DFT results

crystal	theory	remark	result
coherently strained Nb on Mo(110)	RPBE	the same calculation in r2SCAN+rVV10 missed its lab check on wetting	film growth energy per atom for ML 1 with unstrained bulk metal as the reference (negative sign = wetting) -0.33 eV; formation energy per atom of monolayer 2 relative to the unstrained bulk metal -0.05 eV; formation energy per atom of monolayer 3 relative to the unstrained bulk metal 0.03 eV; energy per unit area to cover the bare substrate with one monolayer taken from the bulk metal -0.75 J m-2; first-layer binding energy per atom with respect to isolated gas-phase atoms (positive if bound) 6.72 eV; E_buried − E_overlayer per film atom, for the first monolayer under the top substrate layer 0.13 eV
coherently strained Mg on Hf(0001)	DFT-PBEsol	the same calculation in r2SCAN+rVV10 missed its lab check on wetting	film growth energy per atom for ML 1 with unstrained bulk metal as the reference (negative sign = wetting) -0.45 eV; formation energy per atom of monolayer 2 relative to the unstrained bulk metal -0.10 eV; formation energy per atom of monolayer 3 relative to the unstrained bulk metal -0.05 eV; energy per unit area to cover the bare substrate with one monolayer taken from the bulk metal -0.83 J m-2; first-layer binding energy per atom with respect to isolated gas-phase atoms (positive if bound) 2.16 eV; E_buried − E_overlayer per film atom, for the first monolayer under the top substrate layer 0.93 eV
coherently strained Ag on Al(100)	rev-vdW-DF2	the same calculation in r2SCAN+rVV10 missed its lab check on wetting	film growth energy per atom for ML 1 with unstrained bulk metal as the reference (negative sign = wetting) -0.07 eV; formation energy per atom of monolayer 2 relative to the unstrained bulk metal 0.05 eV; formation energy per atom of monolayer 3 relative to the unstrained bulk metal -0.03 eV; energy per unit area to cover the bare substrate with one monolayer taken from the bulk metal -0.13 J m-2; first-layer binding energy per atom with respect to isolated gas-phase atoms (positive if bound) 2.83 eV; E_buried − E_overlayer per film atom, for the first monolayer under the top substrate layer 0.06 eV
pseudomorphic Al on Fe(100)	DFT-PBEsol	the same calculation in r2SCAN+rVV10 missed its lab check on wetting	film growth energy per atom for ML 1 with unstrained bulk metal as the reference (negative sign = wetting) -1.26 eV; formation energy per atom of monolayer 2 relative to the unstrained bulk metal 0.00 eV; formation energy per atom of monolayer 3 relative to the unstrained bulk metal 0.01 eV; energy per unit area to cover the bare substrate with one monolayer taken from the bulk metal -2.60 J m-2; first-layer binding energy per atom with respect to isolated gas-phase atoms (positive if bound) 5.07 eV; E_buried − E_overlayer per film atom, for the first monolayer under the top substrate layer 0.65 eV
pseudomorphic Mo/TiC(100) with a clean substrate surface	RPBE	the same calculation in r2SCAN+rVV10 missed its lab check on wetting	film growth energy per atom for ML 1 with unstrained bulk metal as the reference (negative sign = wetting) 1.17 eV; formation energy per atom of monolayer 2 relative to the unstrained bulk metal -0.02 eV; formation energy per atom of monolayer 3 relative to the unstrained bulk metal 0.27 eV; energy per unit area to cover the bare substrate with one monolayer taken from the bulk metal 2.01 J m-2; first-layer binding energy per atom with respect to isolated gas-phase atoms (positive if bound) 4.48 eV
coherently strained Pt on Al(100)	rev-vdW-DF2	the same calculation in r2SCAN+rVV10 missed its lab check on wetting	film growth energy per atom for ML 1 with unstrained bulk metal as the reference (negative sign = wetting) -1.07 eV; formation energy per atom of monolayer 2 relative to the unstrained bulk metal 0.48 eV; formation energy per atom of monolayer 3 relative to the unstrained bulk metal 0.09 eV; energy per unit area to cover the bare substrate with one monolayer taken from the bulk metal -2.10 J m-2; E_buried − E_overlayer per film atom, for the first monolayer under the top substrate layer -0.45 eV
coherently strained V on Ni(111)	DFT-PBEsol	the same calculation in r2SCAN+rVV10 missed its lab check on wetting	film growth energy per atom for ML 1 with unstrained bulk metal as the reference (negative sign = wetting) 0.32 eV; formation energy per atom of monolayer 2 relative to the unstrained bulk metal 0.17 eV; formation energy per atom of monolayer 3 relative to the unstrained bulk metal 0.28 eV; energy per unit area to cover the bare substrate with one monolayer taken from the bulk metal 0.98 J m-2
coherently strained Os on Mo(110)	rev-vdW-DF2	the same calculation in r2SCAN+rVV10 missed its lab check on wetting	film growth energy per atom for ML 1 with unstrained bulk metal as the reference (negative sign = wetting) 0.26 eV; formation energy per atom of monolayer 2 relative to the unstrained bulk metal 0.57 eV; formation energy per atom of monolayer 3 relative to the unstrained bulk metal 0.40 eV; energy per unit area to cover the bare substrate with one monolayer taken from the bulk metal 0.59 J m-2; first-layer binding energy per atom with respect to isolated gas-phase atoms (positive if bound) 8.45 eV; E_buried − E_overlayer per film atom, for the first monolayer under the top substrate layer 0.29 eV